Calculations on LuSbO3 [R3m] with PBEsol yield a bulk modulus of 76 GPa.
With PBEsol, we obtain for CrAl₂Y₆N₃ [C2/m] (remark: not the ground state) a bulk modulus of 82 GPa.
With PBEsol, we obtain for Sn₃AuNi₄ [P4/mmm] a bulk modulus of 146 GPa.
With PBEsol+D3(BJ), we obtain for HfBa₂Se₄ [I4/mmm] a bulk modulus of 58 GPa.
With PBEsol, we obtain for NbZr₅C₂N₄ [Amm2] a bulk modulus of 216 GPa.
With HSE06, we obtain for NiBa [P6₃/mmc] a bulk modulus of 34 GPa.
Calculations on Al₂NiPt₃Y₂ [P3m1] with PET-OMat-S (machine-learned potential) yield a bulk modulus of 113 GPa.
Calculations on SnZn₂SiN₄ [I4̄] with PBEsol yield a bulk modulus of 176 GPa.
With MACE-MPA-0+D3(BJ) (machine-learned potential), we obtain for CdCaOTe [P6₃mc] a bulk modulus of 53 GPa.
Calculations on PdNiIn2 [Fm-3m] with HSE06 yield a bulk modulus of 131 GPa.
With PBEsol, we obtain for Ni₅Mo [Cmmm] a bulk modulus of 244 GPa.
With HSE06, we obtain for V₃Ta₄ [P6/mmm] a bulk modulus of 213 GPa.
With PBEsol, we obtain for GaAuYCd [F4̄3m] a bulk modulus of 90 GPa.
Calculations on ZnMg₃Li₄As₄ [P4̄3m] with PET-MAD-S 1.6 (machine-learned potential) yield a bulk modulus of 52 GPa.
With rVV10, we obtain for Pb₃SnCl₄I₄ [P1] (remark: doubtful: it relaxed to a cell whose proportions differ from the given one's by over 8%) a bulk modulus of 22 GPa.
With r2SCAN, we obtain for Ti₂S [P6₃/mmc] a bulk modulus of 133 GPa.
Calculations on Ga₃AlAg₆Ba₂ [P6̄m2] with r2SCAN yield a bulk modulus of 59 GPa.
With PBEsol, we obtain for IrNi₇Ta₄ [C2/m] a bulk modulus of 242 GPa.
Calculations on Ag2MgSiTe4 [I-42m] with PBEsol yield a bulk modulus of 46 GPa.
Calculations on Hg4ZnSTe4 [Cm] with MACE-MPA-0 (machine-learned potential) yield a bulk modulus of 36 GPa.
Calculations on ZnSiN2 [I-42d] with PBEsol yield a bulk modulus of 211 GPa.
Calculations on Ca2AgInSe4 [I-42m] with PBEsol yield a bulk modulus of 42 GPa.
Calculations on AuTa₃ [Cmmm] with PET-OMAD-S (machine-learned potential) yield a bulk modulus of 190 GPa.
Calculations on GaInBAs₃ [Cm] with PET-MAD-S 1.6 (machine-learned potential) yield a bulk modulus of 75 GPa.
Calculations on PdRhTi₄ [P4/mmm] with PBEsol yield a bulk modulus of 165 GPa.
Calculations on AgCu₇ [Fm3̄m] with GFN1-xTB (tight binding) yield a bulk modulus of 82 GPa.
Calculations on InIrNbLi [F4̄3m] with PBEsol yield a bulk modulus of 171 GPa.
Calculations on AlBiPAs [Cc] with r2SCAN yield a bulk modulus of 51 GPa.
Calculations on Mg₂CaSb₂ [P3̄m1] with PET-OMAD-S (machine-learned potential) yield a bulk modulus of 40 GPa.
Calculations on Nb₂Ta₂CN₃ [Pmm2] with PET-OMat-S (machine-learned potential) yield a bulk modulus of 313 GPa.
With MACE-MPA-0 (machine-learned potential), we obtain for HgCd₃Sb₄As₃P [R3m] a bulk modulus of 20 GPa.
Calculations on In₂MgSe₂Te₂ [P1] with PET-OMat-S (machine-learned potential) yield a bulk modulus of 23 GPa.